Calculated properties

At the r²SCAN level, tetragonal lead titanium oxide in P4mm, tetragonal shows a conduction-band density of states effective mass of 3.27 m0, a minimum directional electron effective mass of 0.69 m0, an energy separation to the next conduction band at the CBM of 1.01 eV, a m*_DOS,h of 0.97 m0, a hole effective mass in the lightest direction of 0.46 m0 and a m_h* along the heaviest direction of 1.08 m0.
According to r²SCAN, on the structure from r²SCAN, Na5H5B6O14 in P-1 has an optical relative permittivity at the r²SCAN level of 2.36.
According to derived from perturbation theory for the dielectric response (r²SCAN), PdGeS3 in C2/m has a greatest of the three principal refractive indices of 3.05 and an average Born effective charge of Pd of 0.78 e.
At the rev-vdW-DF2 level, rucklidgeite (PbBi2Te4) in R-3m shows a density ρ of 7.81 g/cm3 and an energy above the lowest-energy combination of other phases of -9 meV per atom. Measurements on it find a density of 7.93 g/cm³ (trigonal, X-ray density).
At the r²SCAN level, B2 Hf1 Mo1 in Amm2, orthorhombic shows a r2SCAN square-wire resistivity ρ (w = 8 nm, T = 300 K) of 35.8 μΩ·cm.
At the GGA-PBEsol level, Ir1 Rh4 Sc1 in C2/m, monoclinic shows a formation enthalpy of -0.4 eV/atom.
At the Boltzmann equation in PET-OMat, on a structure that the potential relaxed and DFT didn't level, Dy1 O1 S2 Sc1 in P4/nmm, tetragonal (temperature: 300) shows an average lattice thermal conductivity at 300 K from the Boltzmann transport equation with a machine-learned potential of 5.36 W/m·K, a κ_L along the highest-κ_L direction (BTE, MLIP, 300 K) of 7.59 W/m·K, a lowest directional lattice thermal conductivity at 300 K from the Boltzmann transport equation with a machine-learning interatomic potential of 0.89 W/m·K, a MLIP-based Boltzmann-transport lattice thermal conductivity anisotropy (highest/lowest direction) at 300 K of 8.53, a Tr(κ_L)/3 of the isotope-pure crystal at 300 K from the phonon Boltzmann equation with an ML interatomic potential of 5.38 W/m·K and an average phonon linewidth as a percentage of frequency at 300 K from a BTE calculation with a machine learning potential (MLP) of 2.1 %.
According to GGA-PBEsol, PdH in P63mc has a logarithmic average phonon frequency ω_log of 29.1 meV, a λ_L (clean limit) of 38 nm, an intrinsic coherence length ξ_0 of 157 nm, a relative spread of the superconducting gap Δ_k across the Fermi surface of 76 % and a product λ⟨ω²⟩ of EPC constant and mean square phonon frequency of 1501 meV².